- amorphous 1:3:6 indium-gallium-zinc oxide, Zn atom (neighbours O at 1.90, 1.93, 1.99 and 2.17 Å; nearest metal Zn at 3.04 Å; 4.34 Å from the defect) at an O vacancy (charge +1; the missing O was bonded to 2 Ga and 1 Zn; nearest metals Ga at 1.8 Å, Zn at 2.2 Å, Ga at 2.3 Å, Zn at 3.1 Å and Ga at 3.1 Å): r²SCAN (remark: not checked against measurements; a learned potential made the glass; it may ionize in a larger cell; the isotropic part lacks core polarization; this form is never the stable one in HSE06) isotropic ⁶⁷Zn hyperfine coupling 15.6 MHz, principal ⁶⁷Zn hyperfine value (smallest in size) 14.7 MHz, principal ⁶⁷Zn hyperfine value (middle in size) 15.3 MHz, principal ⁶⁷Zn hyperfine value (largest in size) 16.7 MHz
- Ir(111) with 3.9×10¹⁴ cm⁻² F adsorbed on the terrace, etch step *IrF + *F → IrF2(g) (the Ir is an adatom, and takes F from the terrace), 1.02 nm² slab cell: RPBE//r²SCAN+rVV10 (remark: not checked against measurements; the open-shell product is less sure; the product is barely a minimum) desorption energy of the gaseous product 2.48 eV
- rutile TiO2 with 1 Mg for Ti and 1 O vacancy in 8 formula units, lowest arrangement found, (110) film clamped to the lattice of RuO2, space group P1, the ideal rutile cell's axes a ≤ b, single domain at 0 K and fixed strain: PBEsol (remark: the same calculation in r2SCAN+rVV10 missed its lab check; for one orientation of the dopants; the cell is polar, so this may be a frozen ferroelectric's response; undoped rutile TiO2 comes out much too soft) permittivity between fields of ±1 MV/cm (normal to the film) 108, polarization induced by 1 MV/cm (normal to the film, in the stiffer sense) 7.44 μC/cm², energy density stored at 1 MV/cm (normal to the film, in the stiffer sense) 3.50 J/cm³
- m-HfO₂ (1̄11) slab in vacuum (P21/c, 5 cation layers), biaxial strain ε = +1.5%, bare surfaces: r²SCAN+rVV10 (remark: the same calculation in HSE06 missed its lab check; the k-mesh can miss a band edge) ionisation energy (from the bulk band edge, mean of both faces) 7.17 eV
- gas-phase reaction Al(CH3CH(CH3)O)Cl2 → Al(CH3)Cl2 + CH3CHO: CCSD(T)//PBE0-D3(BJ) (remark: not checked against measurements) reaction enthalpy at 298 K 162.5 kJ/mol
- gas-phase dissociation ZnEt2(NH3)⁻ (in loosely held pieces) → ZnEt(NH3)⁻ (as loosely held pieces) + C2H5: ωB97M-V//ωB97X-D3(BJ) (remark: not checked against measurements; more diffuse functions might bind the anion more; the ion is at best metastable; a dipole-bound anion wouldn't show in this basis) dissociation energy at 0 K 1.54 eV
- C₂H₄N₃⁺ in water, singlet, protonated at ring N ×2; ligand, in any protonation state: 1,2,4-triazole: B3LYP-D4/C-PCM with no outer waters N-H bond length of the most positive H 1.023 Å, zero-point energy 191.7 kJ/mol
- bare Rh(111) surface, surface Rh atom (bonded to 9 Rh, and to Cl and Mo of the adsorbate; 0.2 Å above the adsorbate-free surface's top heavy atom; one of 2 alike) beside the adsorbed product of the step MoCl5 → MoCl4* + Cl*, coverage = 1.01/nm2: r²SCAN+rVV10 (remark: the product may have lower forms) shortest bond length Rh-Rh 2.65 Å, longest bond length Rh-Rh 2.82 Å, bond length Rh-Cl (to the adsorbate) 2.41 Å, bond length Rh-Mo (to the adsorbate) 2.80 Å
- gaseous RhF, name: rhodium monofluoride: ωB97M-V//ωB97X-D3(BJ) (remark: not checked against measurements; a ground state's spin is unsure) adiabatic electron affinity 1.08 eV
- Ru(CH2CHCHCH2)(PhEt) adsorbed on Ru(0001) precovered with 3.8 NH per nm², 1.59 nm² cell, PhEt: ethylbenzene: optB88-vdW//rev-vdW-DF2 (remark: the same calculation in rev-vdW-DF2 missed its lab check on clean surfaces) adsorption energy (negative if bound) -2.03 eV, change in adsorption energy from the clean surface (positive if weaker) 1.23 eV
- ordered PbZr₀.₅Ti₀.₅O₃ (No. 160), nickel in an interstitial position: r²SCAN distance from the Ni atom to its nearest neighbour, O (charge +4) 1.86 Å, distance from the Ni atom to its nearest neighbour, O (charge +3) 1.87 Å, distance from the Ni atom to its nearest neighbour, O (charge +2) 1.88 Å, distance from the Ni atom to its nearest neighbour, O (charge +1) 2.02 Å, distance from the Ni atom to its nearest neighbour, O (charge 0) 1.91 Å
- N/Ti-terminated TiN(100) with adsorbed CH₃: r²SCAN+rVV10//rev-vdW-DF2 (remark: the same calculation in rev-vdW-DF2 missed its lab check) adsorption energy (negative if bound) -1.85 eV, formation energy (against CH4(g) and H2(g)) 0.49 eV
- the aqueous conversion of [Cu(C2H6O7P2)(H2O)]⁻ (distorted T-shaped, singlet, ligand bound by 2 phosphoryl O, protonated at alcohol O and phosphoryl O ×2) to [Cu(C2H6O7P2)(H2O)2]⁻ (T-shaped, singlet, ligand bound by 1 phosphoryl O, protonated at alcohol O and phosphoryl O ×2), balanced by liquid water; ligand, in any protonation state: 1-hydroxyethane-1,1-diphosphonate: LC-ωPBE-D3(BJ)/SMD//B3LYP-D4 with no outer waters (remark: not checked against measurements) standard Gibbs energy change at 25 °C 15.8 kJ/mol
- Heusler Ni₂TaAl: r²SCAN (remark: not checked against measurements; the lattice has imaginary phonons at 295 K in one or more functionals) ballistic conductance per area (across the (001) plane) 0.586 ×10¹⁵ S/m², ballistic conductance per area (across the (110) plane) 0.621 ×10¹⁵ S/m², ballistic conductance per area (across the (111) plane) 0.653 ×10¹⁵ S/m², ballistic conductance per area (mean over all planes) 0.624 ×10¹⁵ S/m²
- W(110) with adsorbed SiCl₃CH₃: detailed balance with unit sticking on optB88-vdW//rev-vdW-DF2 (remark: the same calculation in rev-vdW-DF2 missed its lab check on binding energies) log10 of the desorption rate constant in s⁻¹ (200 °C) 9.4, log10 of the desorption rate constant in s⁻¹ (300 °C) 10.5, log10 of the desorption rate constant in s⁻¹ (400 °C) 11.3
- monolayer of MoS2, then modified (S replaced by O: 2.9 per nm²), recoil ejection of MoO from the surface, kick along the outward normal to the group MoO as a whole with ligands that it shared with its neighbours, which has 4 Mo-S, 1 Mo-O and 2 O-Mo bonds to the surface and whose Mo lies 1.66 Å below the highest atom, 1.40 nm² cell at 0 K, one trajectory after a recoil of 19.29 eV: r²SCAN molecular dynamics kinetic energy of the MoO along the normal (at 9.31 fs) 15.71 eV, kinetic energy of the MoO along the normal (at 20.25 fs) 10.00 eV, kinetic energy of the MoO along the normal (at 32.72 fs) 8.25 eV, kinetic energy of the MoO along the normal (at 46.12 fs) 7.87 eV, kinetic energy of the MoO along the normal (at 60.26 fs) 6.91 eV, kinetic energy of the MoO along the normal (at 75.11 fs) 5.45 eV
- InGaZnO₄ (No. 10), pair made of lithium at the zinc position and a vacancy on the oxygen sublattice, cation-ordered structure, O site coordinated by 3 In + 1 Zn (mean distance 2.12 Å), total magnetic moment 1 μB for q = 0 and 0 μB for q = -1: r²SCAN (remark: one charge is never the lowest (negative U); one charge would lose its carrier to a band; this method missed its lab check) transition level above valence band (0/-1) 1.88 eV, transition level below conduction band (0/-1) -0.09 eV
- monolayer In₂S₃ in the α-In₂Se₃ structure, at -1% biaxial strain, in a form with sixfold metals and the middle anion centred (AbCaB), on the polar form's lattice: r²SCAN (remark: not checked against measurements) energy relative to the polar form 35.12 meV per 5-atom cell
- amorphous Ga-Zn oxide (Ga:Zn = 2:1), O atom (neighbours Ga at 1.90 Å (which has 4 O), Zn at 1.98 Å (4 O), Zn at 2.05 Å (4 O), Zn at 2.10 Å (4 O); 1.75 Å from the defect) at an O vacancy (charge +2; the missing O was bonded to 2 Ga and 2 Zn; nearest metals Ga at 1.8 Å, Zn at 2.3 Å, Zn at 2.6 Å, Ga at 2.6 Å and Zn at 3.0 Å): LAK on r²SCAN geometries (remark: such values missed their lab check; a learned potential made the glass; includes a lasting rearrangement of the glass) quadrupole coupling C_Q of ¹⁷O -5.60 MHz, field-gradient asymmetry η 0.64
- borosilicate glass (BSG) with 4 B atoms per 15 Si atoms (Si₃₀B₈O₇₂ cell), reaction Si-O + HF → Si-F + H-O of one molecule with one Si-O bond, attack on the Si of one SiO4 unit, at a 1.63 Å bond selected for a low-lying product, leaving O attached to 1 B and 1 Si at an angle of 137°: PBE0-D3(BJ) on r²SCAN+rVV10 geometries (remark: barely checked against measurements; the glass is a bond-switching model; probably about 0.2 eV too low, to judge by coupled cluster on molecules) transition-state energy (relative to the free gas and the empty glass) 0.72 eV, activation barrier (from the molecule's lowest state beside the bond) 0.87 eV
- Si(001)-(2×1) slab with the remaining surface sites passivated by hydrogen, gain peak (mostly the Ge-H stretch of GeH bonded to Ge and two Si) in the infrared difference spectrum (after less before, reacting groups only, field normal to the surface, 20 cm-1 line width) of the step Cl* + H* → HCl(g) (with one atom from each of two neighbouring top atoms that aren't dimerised (GeH-Cl and GeH-H); each site atom also has an outer H), 2.4 nm² per periodic cell: r²SCAN+rVV10 (remark: the product may have lower forms) harmonic wavenumber 2077 cm-1
- gaseous (tert-butylimido)tris(diethylamido)tantalum (Ta(NtBu)(NEt2)3), C atom (bonded to 2 H, N and C; one of 6 alike), molecule in vacuo: r²SCAN+rVV10 shortest bond length C-H 1.09 Å, longest bond length C-H 1.10 Å, bond length C-N 1.46 Å, bond length C-C 1.52 Å
- gas-phase ion-pair formation e⁻ + Ta(OMe) → Ta⁺ + OCH3⁻ + e⁻: PBE0-D3(BJ)//ωB97X-D3(BJ) (remark: not checked against measurements; an atom's spin-orbit lowering may be too small) thermochemical threshold energy at 0 K 10.28 eV
- BH2Cl adsorbed on Ni(111): r²SCAN+rVV10//rev-vdW-DF2 (remark: the same calculation in rev-vdW-DF2 missed its lab check) adsorption energy (negative if bound) -2.26 eV, formation energy (against BH3(g), HCl(g) and H2(g)) -3.20 eV